According to HSE, Pt2B (P6_3/mmc) (+2.25% biaxial strain in the (0001) plane) has an electronic DOS in a window of about ±0.2 eV centered on the Fermi energy of 0.430 states/eV per atom and a mean biaxial stress (tension positive) of 7.258 GPa.

According to HSE, InAl3N2As2 (P3m1) has an electronic DOS in a window of about ±0.2 eV centered on the Fermi energy of 0.056 states/eV per atom.